{"compound": "MnCoO4", "space_group": "I4_1md", "method": "DFT-HSE06", "calculated bandgap energy [eV]": 1.04}
{"compound": "Ba3MgMn6Cu2As6Te2", "space_group": "Imm2", "method": "DFT-r2SCAN", "total magnetic moment per atom [μB/atom]": 0.00}
{"compound": "SnGeO", "space_group": "C2/m", "method": "r2SCAN+rVV10", "formation energy per atom [eV per atom]": -0.90}
{"compound": "rutile-type CrO2", "method": "r2SCAN+U", "modulus of rigidity (G) [GPa]": 118, "E-modulus [GPa]": 306}
{"compound": "CuAg2AsS4 (211)", "space_group": "I-42m", "method": "r2SCAN+rVV10", "remark": "may be polar", "surface formation energy [J/m²]": 0.47}
{"compound": "Ni5Si3", "space_group": "P6_3/mcm", "method": "DFT-r2SCAN", "formation energy per atom [eV per atom]": -0.48}
{"compound": "ZrMnO4", "space_group": "I4_1md", "method": "DFT-HSE06", "calculated bandgap energy [eV]": 2.55}
{"compound": "Ag2CuSbO4", "space_group": "P1", "method": "r2SCAN+rVV10", "D_calc [g cm⁻³]": 7.28, "energy above the lowest-energy combination of other phases [meV/atom]": 37, "E_coh [eV per atom]": 3.99, "N(EF) [per eV per atom]": 0.17}
{"compound": "Mn3W", "space_group": "Cmcm", "system": "spin-paired calculation", "method": "DFT-r2SCAN", "formation energy per atom [eV per atom]": 0.47}
{"compound": "CuAlO5As", "space_group": "Pnma", "method": "r2SCAN+U", "maximal altermagnetic spin-splitting energy [eV]": 0.09, "mean altermagnetic band splitting [eV]": 0.012, "altermagnetic (AM) stabilisation energy ΔE = min(E_non-AM) − min(EAM) [meV per magnetic atom]": 0.5}
{"compound": "Zr2(BO4)(PO4)", "space_group": "I-4", "system": "(103) surface", "method": "DFT-r2SCAN", "surface formation energy [J/m²]": 0.95}
{"compound": "Mn3MoAs3", "space_group": "C2/m", "method": "r2SCAN+rVV10", "largest local moment [μB]": 3.90, "E(lowest non-FM order) − E(FM) [meV per magnetic atom]": -49.7}
{"compound": "PdCoSr", "space_group": "P2_1/m", "method": "DFT-r2SCAN", "D_calc [g cm⁻³]": 6.48, "energy above the lowest-energy combination of other phases [meV/atom]": 46, "N(EF) [per eV per atom]": 0.49}
{"compound": "IrSr2O5", "space_group": "P2_1/c", "method": "DFT-r2SCAN", "total magnetic moment per atom [μB/atom]": 0.00}
{"compound": "Hf3Ti4Fe16Cu", "space_group": "P-43m", "method": "DFT-r2SCAN", "bulk modulus B [GPa]": 149}
{"compound": "V2RbF6", "space_group": "Imma", "method": "DFT-r2SCAN", "formation energy per atom [eV per atom]": -3.25}